- YIF8 (I-4m2): r²SCAN+rVV10 net magnetization 0.0 μB/atom
- CaPbMn2O6 (calcium lead manganese oxide) (Pmc21): r²SCAN+U net magnetization 0.6 μB/atom
- LaYIrO5 (lanthanum yttrium iridium oxide) (C2/m): r2SCAN net magnetization 0.0 μB/atom
- Pt4Ge (platinum germanide) (Cmcm): r2SCAN net magnetization 0.0 μB/atom
- ZnGa2S4 (zinc gallium sulfide) (R3m): r2SCAN net magnetization 0.0 μB/atom
- LiCrB2O5(OH) (Cc): r²SCAN+U net magnetization 0.2 μB/atom
- GaSiSb (P3): r²SCAN+rVV10 net magnetization 0.0 μB/atom
- YMnCo2B2 (yttrium manganese cobalt boride) (P6/mmm): r2SCAN (remark: the magnetic order is undecided) net magnetization 0.2 μB/atom